First-principles data

Q: What does ωB97M-V/SMD//B3LYP-D4 give for the aqueous cleavage of the Sn-O bond of Sn(CH3)(OH)2-OSn(OH)2CH3 (a cluster model of a tin-oxo resist) by Cl⁻ (3 additional explicit waters, etchant concentration 1 mol/L, via initial coordination of the entering group to the metal) (remark: this method missed its lab check; includes the metal's uptake of water; the metal may hold too few waters; forms with a further bridge, which can be much lower, were left out)?
A: The ΔGRC relative to isolated reactants (T = 25 °C) is 6.1 kJ mol⁻¹, the ΔG(INT) relative to isolated reactants (bond unbroken, new metal-bound group other than H₂O, T = 25 °C) is -26.7 kJ mol⁻¹, the Gibbs free energy change ΔG on going from the separated reactants to the second TS (Sn–O scission) at 25 °C is 5.6 kJ mol⁻¹ and the Gibbs energy ΔG of the post-reactive complex relative to the reactants at infinite separation (25 °C) is -5.7 kJ mol⁻¹.

Q: What does PBE0-D3(BJ)/SMD//B3LYP-D4 give for the cleavage of the Sn–O bond by HF in water for the Sn(OH)3-OSn(OH)3 cluster model of SnO2 (2 additional explicit waters, etchant concentration 1 mol/L, via initial coordination of the entering group to the metal) (remark: this method missed its lab check; includes the metal's uptake of water; the metal may hold too few waters; forms with a further bridge, which can be much lower, were left out)?
A: The ΔGRC relative to isolated reactants (T = 25 °C) is -26.5 kJ mol⁻¹, the relative Gibbs energy of TS1 (Sn-F bond forming and H transfer, 25 °C, separated reactants taken as zero) is -20.6 kJ mol⁻¹, the ΔG(INT) relative to isolated reactants (bond unbroken, new metal-bound group other than H₂O, T = 25 °C) is -81.2 kJ mol⁻¹, the Gibbs free energy change ΔG on going from the separated reactants to the second TS (Sn–O scission) at 25 °C is -41.7 kJ mol⁻¹ and the Gibbs energy ΔG of the post-reactive complex relative to the reactants at infinite separation (25 °C) is -49.2 kJ mol⁻¹.

Q: What does PBE0-D3(BJ)/SMD//B3LYP-D4 give for wet-chemical scission of the organosilicate low-k model compound Si(CH3)3–OSiH3 at its Si–O bond by HF combined with HCl in aqueous medium (direct reaction with 1 M pre-associated etchant without forming an adduct, 3 extra explicit solvent waters) (remark: this method missed its lab check)?
A: The ΔGRC relative to isolated reactants (T = 25 °C) is 23.8 kJ mol⁻¹, the free energy of activation for Si–F bond formation with Si–O bond cleavage and 3 hydrogen transfers at 25 °C, measured from the isolated reactants is 87.4 kJ mol⁻¹ and the Gibbs energy ΔG of the post-reactive complex relative to the reactants at infinite separation (25 °C) is 14.3 kJ mol⁻¹.

Task: estimate the ωB97M-V/C-PCM//B3LYP-D4 result for the aqueous oxidation of the Ge-Ge bond of GeH(GeH3)(SiH3)-GeH3 (a cluster model of SiGe) by peracetic acid (microsolvated by 3 additional waters, 1 mol/L etchant, concerted oxidation) (remark: this method missed its lab check).
Answer: ΔGRC relative to isolated reactants (T = 25 °C) 39.3 kJ mol⁻¹ and Gibbs energy ΔG of the post-reactive complex relative to the reactants at infinite separation (25 °C) -305.1 kJ mol⁻¹